Calculated properties

## NbNiSn(110) (space group F4̄3m), film thickness 12.6 Å
r²SCAN results
density of states within about 0.2 eV of the Fermi energy: 0.596 states/eV per atom

## Ca2Pt2Cd (space group Immm), (010) surface, 5.8 Å film
PBEsol results
density of states within about 0.2 eV of the Fermi energy: 0.361 states/eV per atom